Crystal	Space group	Functional	Formation energy per atom [eV/atom]
Rh$_{40}$Be$_{19}$Si$_{21}$	I4/m, no. 87	r²SCAN	-0.82
Sc2In2N3	P-3m1	r²SCAN	-0.88
BaMgS$_{2}$	I-42d, no. 122	r2SCANh	-1.97
In$_{2}$SiO$_{3}$	Cmc2$_{1}$, no. 36	r2SCAN+rVV10	-2.02
CoCrF$_{7}$	I-4, no. 82	r2SCAN+U+rVV10	-2.36
La2ScNiPt2C4	P4/mmm	r²SCAN	-0.27
Ba2MnF7	I4cm	r2SCAN+U	-3.66
Sr2C	P4/mmm	r²SCAN	-0.03